* Mg_Al point defect in a-Al2O3 sandwiched by Mo(110) contacts, 2.9 Å from the electrode's outer plane at interface 1, at a site bonded to 4 O, 8.9×10¹³ per cm²: PBEsol (remark: one site in one model; includes another atom's leaving its site) number of Bader electrons that the electrode gains from the defect -0.33, Bader charge of the Mg atom 1.73 e
* zircon-type hafnium silicate, Hf vacancy, charge +2, spin 1, about C2 symmetry, nucleus: Si with 4 O at 1.57 to 1.72 Å, 3.37 Å from the atom with the most spin, mean of 2 alike: HSE06 (remark: the state is in doubt; the isotropic part lacks core polarization) isotropic ²⁹Si hyperfine coupling a 0.35 MHz, axial ²⁹Si hyperfine coupling b (A∥ = a + 2b) -0.21 MHz
* amorphous indium-gallium oxide (1:1 In:Ga), In atom (bonded to 5 O and 1 H; to 6 O without the defect; 2.02 Å from the defect) at an O vacancy holding two H (charge 0; as two H on metals; the missing O was bonded to 1 In and 2 Ga; nearest metals Ga at 1.9 Å, Ga at 2.0 Å, In at 2.2 Å, In at 3.5 Å and Ga at 3.7 Å): HSE06 on r2SCAN geometries (remark: such values missed their lab check, which had only other elements; a learned potential made the glass) quadrupole coupling C_Q of ¹¹⁵In 223 MHz
* Si(CH3)2(NH2)–NHSiH3 + H2O (aqueous Si–N cleavage assisted by H3PO4, SiCN cluster model), 3 further explicit waters, etchant at 1 mol/L, associative path: LC-ωPBE-D3(BJ)/SMD//B3LYP-D4 (remark: this method missed its lab check) Gibbs energy of the product complex relative to the separated reactants (25 °C) -45.1 kJ/mol
* the aqueous equilibrium [Ge(OH)6]²⁻ + H2O2 ⇌ [Ge(HO2)(OH)5]²⁻ + H2O, ligand, in any protonation state: peroxide: LC-ωPBE-D3(BJ)/SMD//B3LYP-D4 with no outer waters (remark: not checked against measurements, and ωB97M-V/SMD's mean absolute error on binding constants is 8.1 log units) log10 of the equilibrium constant at 25 °C 3.6
* freestanding (110)-oriented HfO2 thin film 7 cation layers thick, cut from the ferroelectric orthorhombic Pca2_1 phase, polar axis c, bare: r2SCAN+rVV10 (remark: not checked against measurements) mean cation Bader charge in cation layer 1 (counted from the face with the higher vacuum level) 2.58 e, mean cation Bader charge in cation layer 2 (counted from the face with the higher vacuum level) 2.65 e, mean cation Bader charge in cation layer 3 (counted from the face with the higher vacuum level) 2.66 e, mean cation Bader charge in cation layer 4 (counted from the face with the higher vacuum level) 2.66 e, mean cation Bader charge in cation layer 5 (counted from the face with the higher vacuum level) 2.66 e, mean cation Bader charge in cation layer 6 (counted from the face with the higher vacuum level) 2.65 e
* Al-terminated θ-CuAl2(001) with one Cu atom 3.5 Å below the surface replaced by Rh: BEEF-vdW on rescaled rev-vdW-DF2 geometries (remark: the same calculation in rev-vdW-DF2 missed its lab check on pure metals) substitution energy (Rh taken from solid Rh, Cu returned to solid Cu) -1.73 eV
* isolated neutral Ge–In atom pair, lowest electronic state found, spin-unrestricted: scalar-relativistic r2SCAN expectation value of S² (0.3 Å apart) 0.75, expectation value of S² (0.35 Å apart) 1.75, expectation value of S² (0.4 Å apart) 0.75, expectation value of S² (0.5 Å apart) 0.75, expectation value of S² (0.6 Å apart) 0.76, expectation value of S² (0.7 Å apart) 0.75
* gas-phase dissociative electron attachment e⁻ + SiMe(OH) → SiMe + OH⁻: ωB97M-V//ωB97X-D3(BJ) (remark: not checked against measurements) thermochemical threshold energy at 0 K 3.59 eV
* Si2N2O (Cmc21), interstitial H next to interstitial H, charge +1, spin 1/2, about C1 symmetry, nucleus: H with 1 N at 1.06 Å, part of the defect, 1.52 Å from the atom with the most spin: HSE06 (remark: this charge is never the stable one) isotropic ¹H hyperfine coupling a -28.7 MHz, axial ¹H hyperfine coupling b (A∥ = a + 2b) 27.6 MHz, net spin on the atom (in its Voronoi cell) 0.052 electrons, net s spin on the atom (in its PAW sphere) -0.006 electrons, net p spin on the atom (in its PAW sphere) 0.010 electrons
* amorphous gallium-zinc oxide (2:1 Ga:Zn), O atom (bonded to 3 Ga and 1 Zn; to 3 Ga without the defect; 2.61 Å from the defect) at an O vacancy holding one H (charge +1; as H on metal; the missing O was bonded to 2 Ga and 1 Zn; nearest metals Ga at 1.8 Å, Zn at 2.0 Å, Ga at 2.5 Å, Zn at 3.1 Å and Ga at 3.3 Å): LAK on r2SCAN geometries (remark: such values missed their lab check; a learned potential made the glass) quadrupole coupling C_Q of ¹⁷O 3.09 MHz
* α-cristobalite SiO2(101) with 4.9 single silanols per nm², surface O atom (bonded to H, and to C of the adsorbate; accepting an H bond from O, donating an H bond to O; 1.3 Å above the adsorbate-free surface's top heavy atom) beside reacted COF2 (turned into CHF2O2 (with OH from the slab, on Si)), coverage 0.61 per nm²: HSE06 ΔSCF on r2SCAN+rVV10 geometries (remark: its lab check passed, but had no case like this; other products may be lower) core-level O 1s binding energy (from the vacuum level of the adsorbate-free surface, calibrated to one measured line) 539.42 eV, core-level O 1s binding-energy shift (relative to the substrate's own line) 1.47 eV
* CH3CH(CH3)NH2(ads) on the mixed Ni–Si termination of NiSi(010) (unit cell edges b < a < c): rev-vdW-DF2 (remark: this method missed its lab check on binding energies) harmonic free energy of adsorption at 10 Pa (200 °C) -0.22 eV, harmonic free energy of adsorption at 10 Pa (300 °C) 0.04 eV, harmonic free energy of adsorption at 10 Pa (400 °C) 0.29 eV
* c-silicon, vacancy-O pair (V_Si–O_i), charge -1, spin 1/2, about C2v symmetry, nucleus: Si with 4 Si at 2.36 to 2.38 Å, 2.38 Å from the atom with the most spin, mean of 2 alike: HSE06 net spin on the atom (in its Voronoi cell) 0.047 electrons, net s spin on the atom (in its PAW sphere) 0.003 electrons, net p spin on the atom (in its PAW sphere) 0.011 electrons, net d spin on the atom (in its PAW sphere) 0.003 electrons
* monoclinic (P21/c) Hf0.5Zr0.5O2 where La and Ga occupy 6.25% and 6.25% of the cation sites and compensating vacancies occupy 3.12% of the O sites, stress-free, one quasi-random Hf14Zr14La2Ga2O62 cell: r2SCAN+rVV10 density 7.714 g/cm³, effective polar phonon frequency 304 cm-1
* InGaZnO4 (amorphous), O atom (bonded to 3 In and 1 Ga; 2.93 Å from the defect) at interstitial H (charge +1; as a hydroxyl; nearest metals In at 2.5 Å, Ga at 2.5 Å, Zn at 2.5 Å, In at 2.5 Å and In at 3.0 Å): r2SCAN (remark: such values missed their lab check; a learned potential made the glass; the sign means little, as η is near 1) quadrupole coupling C_Q of ¹⁷O 1.71 MHz, field-gradient asymmetry η 0.97
* amorphous In-Ga-Zn oxide (In:Ga:Zn = 2:1:1), O atom (bonded to 2 In, 1 Ga and 1 Zn; 2.97 Å from the defect) at an O vacancy holding two H (charge +2; as one H on metal and a hydroxyl; the missing O was bonded to 3 In and 1 Zn; nearest metals Zn at 1.8 Å, In at 2.1 Å, In at 2.4 Å, In at 2.4 Å and Ga at 3.8 Å): r2SCAN (remark: not checked against measurements; a learned potential made the glass; without the cell's charged background, about 0.2 eV higher per unit of positive charge; with the core hole its sign may differ) initial-state O 1s binding-energy shift (relative to its element's mean in the defect-free film) 0.60 eV, initial-state O 1s binding-energy shift (relative to the same atom without the defect) 0.22 eV
* cobalt monosilicide (P213, cubic), freestanding 0.22-nm-thick (100)-oriented thin film, 4 atomic layers, both faces Co/Si-terminated and cut 0.87 Å above the next Co/Si layer, 300 K, current along the more conductive in-plane <100> axis: PBEsol on rescaled r2SCAN geometries (remark: not checked against measurements; the relaxation wasn't fully converged; functionals differ widely on its moments) ballistic conductance per width 3.05 G₀/nm, ballistic conductance per cross-sectional area 1.08 ×10¹⁵ S/m², ratio to the bulk's ballistic conductance per area 14.3, ratio to the bulk's conductivity (at the same constant relaxation time) 34.8, share of the ballistic conductance in the majority spin channel 44 %
* one F atom replacing one O atom in a-Ga2O3: DD-PBE0 (remark: a learned potential made the glass; not checked against measurements) standard deviation over sites of the reaction energy of filling the O vacancy (from ½F2, charge 0 when empty and +1 when filled, Fermi level at the conduction band minimum) 0.29 eV, standard deviation over sites of the reaction energy of filling the O vacancy (from ½F2, charge +2 when empty and +1 when filled, Fermi level at the conduction band minimum) 0.59 eV
* the reaction SiH4* → SiH3* + H* on Mo(110) precovered with 2.9 (CH3)3CN per nm², 1.75 nm² cell: harmonic transition-state theory on r2SCAN+rVV10//rev-vdW-DF2 (remark: the same calculation in rev-vdW-DF2 missed its lab check on clean surfaces' barriers) log10 of the reaction probability per collision from the gas (300 °C, if the layer doesn't block it) 0.0
* the reaction CNC(CH2)NC* → CH2CNC* + CN* on Co(0001): harmonic transition-state theory on optB88-vdW//rev-vdW-DF2 (remark: the same calculation in rev-vdW-DF2 missed its lab check on barriers) log10 of the forward rate constant in s⁻¹ (200 °C) -0.6, log10 of the forward rate constant in s⁻¹ (300 °C) 1.6, log10 of the forward rate constant in s⁻¹ (400 °C) 3.2, log10 of the backward rate constant in s⁻¹ (300 °C, per site at unit coverages) 4.5
* adsorbate-free α-Al2O3(0001) surface, reaction H2S → SH* + H* (dissociative adsorption), 1.37 nm² cell: rev-vdW-DF2//r2SCAN+rVV10 (remark: not checked against measurements) adsorption energy before reaction (negative if bound) -0.92 eV, reaction energy (from the separated reactants to the product) -1.29 eV, reaction energy (from the separated reactants to the product, at the best site found) -1.48 eV
* gaseous V(O)Me, name: methyloxovanadium: B2GP-PLYP-D3(BJ)//ωB97X-D3(BJ) (remark: not checked against measurements; spin-contaminated) vertical ionization energy 8.32 eV
* HfGa2-type Al2Ti, r2SCAN structure: r2SCAN ballistic conductance per area (across the (001) plane) 0.266 ×10¹⁵ S/m², ballistic conductance per area (across the (100) plane) 0.401 ×10¹⁵ S/m², ballistic conductance per area (across the (110) plane) 0.412 ×10¹⁵ S/m², ballistic conductance per area (across the (101) plane) 0.398 ×10¹⁵ S/m², ballistic conductance per area (across the (111) plane) 0.410 ×10¹⁵ S/m²
* AlN(10-10), with one NH2 on each top Al and one H on each top N, band of the antisymmetric N-H stretch of weakly hydrogen-bonded NH2 bonded to Al (3 modes per cell) at the reacting site before the step N-H* + Hf(NEtMe)4 → N-Hf(NEtMe)3* + HNEtMe, 0.9 nm² cell: rev-vdW-DF2 mean length of the stretching bonds 1.023 Å
* gaseous NbF5(OH2): PBE0-D3(BJ) dipole moment 3.90 D, HOMO energy -11.35 eV, calculated HOMO-LUMO gap 8.63 eV, zero-point energy 96.6 kJ/mol, standard entropy at 298 K 405 J/(mol K), harmonic wavenumber of the strongest infrared band 705 cm-1
* gas-phase dissociative ionization e⁻ + WOCl4(NHMe2) → WCl4(NHMe2) + O⁺ + 2 e⁻: r2SCAN-D4//ωB97X-D3(BJ) (remark: not checked against measurements) thermochemical threshold energy at 0 K 19.76 eV
* bare W(110) surface, bis(ethylcyclopentadienyl)ruthenium adsorbed on a full inhibitor layer of ethanol (bound by EtOH → C2H5O* + ½ H2; 6.7 per nm²), 1.48 nm² cell: r2SCAN+rVV10 (remark: not checked against measurements) molecular adsorption energy (negative if bound) -0.65 eV
* fcc Rh(111)/O (3.6 atoms/nm²)/fcc Rh(111) interface, listed from the bottom up, close-packed rows parallel, the two leads aligned: r2SCAN + Landauer transport (remark: this method missed its lab check on sharp joins of pure metals; an idealized interface; it has moments that may be an artifact) specific resistance of one spin channel alone (spin up) 0.367 fΩ m², specific resistance of one spin channel alone (spin down) 0.362 fΩ m²
* scission of surface-bound CHOH into surface-bound CH and OH on the N/Ti termination of TiN(100): RPBE//rev-vdW-DF2 activation barrier from the adsorbed reactant 0.31 eV
* amorphous multicomponent oxide with In, Ga and Zn cations in a mole ratio of 3:1:2, In atom (bonded to 5 O at 2.01 to 2.26 Å), defect-free, quenched sample 4: LAK on r2SCAN geometries (remark: such values missed their lab check, which had only other elements; a learned potential made the glass) quadrupole coupling C_Q of ¹¹⁵In -386 MHz
* wurtzite gallium nitride (P63mc, hexagonal), As-vacancy pair (As_N–V_Ga), net spin 1 μB at charge 0 and 0 μB at charge -1: DD-r2SCAN (remark: the same atoms are lower as another defect; it has rearranged away from the named sites; one vibration describes it poorly; one charge is never the lowest (negative U); such values missed their lab check) Huang Rhys factor (charge 0, from the geometry of charge -1) 56, effective phonon energy (charge 0, along the 0/-1 configuration coordinate) 25 meV, Huang Rhys factor (charge -1, from the geometry of charge 0) 49, effective phonon energy (charge -1, along the 0/-1 configuration coordinate) 21 meV, emission width at 0 K (hole capture at charge -1) 0.30 eV